Calculated properties

single Cu adatom at a close-packed Cu(100) step with Mn occupying half of the edge sites in alternation | PBEsol (remark: the added element's arrangement is assumed) | relative energy of the lower-edge step site (terrace = 0) -0.481 eV
lone rhodium adatom at an A step on Rh(111) whose edge has bismuth in every second site | RPBE (remark: the adatom is metastable, as it's lower once it enters or rearranges the surface; the added element's arrangement is assumed) | relative energy of the lower-edge step site (terrace = 0) -0.810 eV